Calculated properties

gaseous InH2(SiMe3), name: dihydrido(trimethylsilyl)indium
functional: ωB97X-D3(BJ)
Hirshfeld partial charge on indium: 0.35 e
Hirshfeld charge on each terminal H atom bonded to the central In: -0.17 e
Hirshfeld charge on the trimethylsilyl ligand: -0.02 e

gaseous InF2I⁺, doublet, cation of: difluoroiodoindium
functional: ωB97X-D3(BJ)
Hirshfeld partial charge on indium: 1.00 e
Hirshfeld atomic charge of each F: -0.26 e
Hirshfeld partial charge on iodine: 0.53 e
In Hirshfeld spin population: 0.02
per-atom F Hirshfeld spin population: 0.00
I Hirshfeld spin population: 0.97

gaseous In(C5Me5)⁺, doublet, cation of: (pentamethylcyclopentadienyl)indium
functional: ωB97X-D3(BJ)
Hirshfeld partial charge on indium: 0.54 e
Hirshfeld charge on the pentamethylcyclopentadienyl ligand: 0.46 e
In Hirshfeld spin population: 0.06
Hirshfeld spin population on the pentamethylcyclopentadienyl ligand: 0.94

gaseous InMe(OEt)⁻, singlet, anion of: ethoxo(methyl)indium
functional: ωB97X-D3(BJ)
Hirshfeld partial charge on indium: -0.06 e
total Hirshfeld charge of the methyl group: -0.41 e
Hirshfeld group charge q(OEt): -0.54 e

gaseous InCl2(OPh), name: dichloro(phenoxo)indium
functional: ωB97X-D3(BJ)
Hirshfeld partial charge on indium: 0.73 e
Hirshfeld atomic charge of each Cl: -0.22 e
Hirshfeld charge on the phenoxo ligand: -0.28 e

gaseous InMe2I, name: iododimethylindium
functional: ωB97X-D3(BJ)
Hirshfeld partial charge on indium: 0.57 e
net Hirshfeld charge of each methyl (CH3) ligand: -0.16 e
Hirshfeld partial charge on iodine: -0.26 e

gaseous InMe(SMe), name: (methanethiolato)(methyl)indium
functional: ωB97X-D3(BJ)
Hirshfeld partial charge on indium: 0.38 e
total Hirshfeld charge of the methyl group: -0.16 e
Hirshfeld charge on the methanethiolato ligand: -0.22 e
In Hirshfeld spin population: 0.66
methyl Hirshfeld spin population: 0.18
Hirshfeld spin population on the methanethiolato ligand: 0.16

gaseous InOBr⁺, doublet, rearranged, cation of: bromooxoindium
functional: ωB97X-D3(BJ)
Hirshfeld partial charge on indium: 0.79 e
Hirshfeld partial charge on oxygen: -0.21 e
Hirshfeld partial charge on bromine: 0.42 e
In Hirshfeld spin population: 0.01
O Hirshfeld spin population: 0.52
Br Hirshfeld spin population: 0.47

gaseous InCl3(NMe3)⁺, doublet, in loosely held pieces, cation of: trichloro(trimethylamine)indium
functional: ωB97X-D3(BJ)
Hirshfeld partial charge on indium: 0.69 e
lowest Hirshfeld (stockholder) charge at any one chlorine centre: -0.23 e
Hirshfeld charge of the most positive chlorine atom: -0.15 e
In Hirshfeld spin population: 0.00
per-atom Cl Hirshfeld spin population: 0.00

gaseous InBr3(thf)⁻, doublet, anion of: tribromo(tetrahydrofuran)indium
functional: ωB97X-D3(BJ)
Hirshfeld partial charge on indium: 0.26 e
lowest Hirshfeld (stockholder) charge at any one bromine centre: -0.41 e
Hirshfeld charge of the most positive bromine atom: -0.40 e
Hirshfeld charge on the tetrahydrofuran ligand: -0.02 e
In Hirshfeld spin population: 0.53
minimum Hirshfeld atomic spin population ρ_s(Br): 0.15

gaseous InH3(CO)⁻, doublet, anion of: carbonyltrihydridoindium
functional: ωB97X-D3(BJ)
Hirshfeld partial charge on indium: 0.12 e
Hirshfeld atomic charge of each H: -0.22 e
charge on the carbonyl ligand from Hirshfeld population analysis: -0.46 e
In Hirshfeld spin population: 0.20
per-atom H Hirshfeld spin population: 0.01
sum of Hirshfeld spin populations on C and O of the carbonyl ligand: 0.75

gaseous In(NH3), name: ammineindium
functional: ωB97X-D3(BJ)
Hirshfeld partial charge on indium: -0.15 e
stockholder (Hirshfeld) charge on the ammine group: 0.15 e
In Hirshfeld spin population: 0.96
net Hirshfeld spin of the NH3 fragment: 0.04

gaseous InH(OiPr)⁻, singlet, anion of: hydrido(isopropoxo)indium
functional: ωB97X-D3(BJ)
Hirshfeld partial charge on indium: -0.15 e
Hirshfeld charge on the terminal H atom bonded to the central In: -0.28 e
Hirshfeld charge of the isopropoxy group: -0.57 e

gaseous In(iPr)3, name: triisopropylindium
functional: ωB97X-D3(BJ)
Hirshfeld partial charge on indium: 0.54 e
Hirshfeld charge on each isopropyl ligand: -0.18 e

gaseous InCl3(PMe3)⁻, doublet, anion of: trichloro(trimethylphosphine)indium
functional: ωB97X-D3(BJ)
Hirshfeld partial charge on indium: 0.23 e
Hirshfeld atomic charge of each Cl: -0.44 e
Hirshfeld charge on the trimethylphosphine ligand: 0.09 e
In Hirshfeld spin population: 0.62
per-atom Cl Hirshfeld spin population: 0.12
Hirshfeld spin population on the PMe3 ligand: 0.01

gaseous InCl3(thf)⁺, doublet, cation of: trichloro(tetrahydrofuran)indium
functional: ωB97X-D3(BJ)
Hirshfeld partial charge on indium: 0.70 e
lowest Hirshfeld (stockholder) charge at any one chlorine centre: -0.14 e
Hirshfeld charge of the most positive chlorine atom: 0.02 e
Hirshfeld charge on the tetrahydrofuran ligand: 0.40 e
In Hirshfeld spin population: 0.01
minimum Hirshfeld atomic spin population ρ_s(Cl): 0.00

gaseous InH(OMe)2⁻, doublet, anion of: hydridodimethoxoindium
functional: ωB97X-D3(BJ)
Hirshfeld partial charge on indium: 0.19 e
Hirshfeld charge on the terminal H atom bonded to the central In: -0.20 e
Hirshfeld charge summed over the atoms of a single methoxo ligand: -0.49 e
In Hirshfeld spin population: 0.71
spin population (Hirshfeld) of the terminal hydrogen attached to the central indium: 0.11
Hirshfeld spin population of each OMe group: 0.08

gaseous InMe2(NHtBu)⁻, doublet, anion of: (tert-butylamido)dimethylindium
functional: ωB97X-D3(BJ)
Hirshfeld partial charge on indium: 0.16 e
net Hirshfeld charge of each methyl (CH3) ligand: -0.35 e
Hirshfeld charge on the tert-butylamido ligand: -0.46 e
In Hirshfeld spin population: 0.68
Hirshfeld spin population of each methyl group bound to the central atom: 0.09
Hirshfeld spin population on the tert-butylamido ligand: 0.13

gaseous InMe2(NMe3), name: dimethyl(trimethylamine)indium
functional: ωB97X-D3(BJ)
Hirshfeld partial charge on indium: 0.24 e
net Hirshfeld charge of each methyl (CH3) ligand: -0.23 e
Hirshfeld charge on the trimethylamine ligand: 0.23 e
In Hirshfeld spin population: 0.71
Hirshfeld spin population of each methyl group bound to the central atom: 0.11
Hirshfeld spin population on the trimethylamine ligand: 0.06

gaseous InH3(NCMe)⁻, doublet, in loosely held pieces, anion of: (acetonitrile)trihydridoindium
functional: ωB97X-D3(BJ)
Hirshfeld partial charge on indium: -0.22 e
In Hirshfeld spin population: 0.82

gaseous InMe(NH2)2, name: diamido(methyl)indium
functional: ωB97X-D3(BJ)
Hirshfeld partial charge on indium: 0.66 e
total Hirshfeld charge of the methyl group: -0.16 e
q_Hirshfeld per amido ligand: -0.25 e

gaseous InEt2(hmds)⁻, doublet, anion of: (bis(trimethylsilyl)amido)diethylindium (INCA-1)
functional: ωB97X-D3(BJ)
Hirshfeld partial charge on indium: 0.28 e
sum of Hirshfeld atomic charges within each ethyl group: -0.33 e
Hirshfeld charge on the bis(trimethylsilyl)amido ligand: -0.63 e
In Hirshfeld spin population: 0.62
Hirshfeld spin population on each ethyl ligand: 0.12
Hirshfeld spin population on the bis(trimethylsilyl)amido ligand: 0.15

gaseous In(MeCp)⁺, doublet, cation of: (methylcyclopentadienyl)indium
functional: ωB97X-D3(BJ)
remark: a structure keeps a stray imaginary mode
Hirshfeld partial charge on indium: 0.60 e
total Hirshfeld charge of the CH₃C₅H₄ fragment: 0.40 e
In Hirshfeld spin population: 0.06
Hirshfeld spin population on the MeCp ligand: 0.94

gaseous InCl2(OCH2CF3)⁻, doublet, anion of: dichloro(2,2,2-trifluoroethoxo)indium
functional: ωB97X-D3(BJ)
Hirshfeld partial charge on indium: 0.32 e
lowest Hirshfeld (stockholder) charge at any one chlorine centre: -0.41 e
Hirshfeld charge of the most positive chlorine atom: -0.40 e
Hirshfeld charge on the 2,2,2-trifluoroethoxo ligand: -0.51 e
In Hirshfeld spin population: 0.69
minimum Hirshfeld atomic spin population ρ_s(Cl): 0.10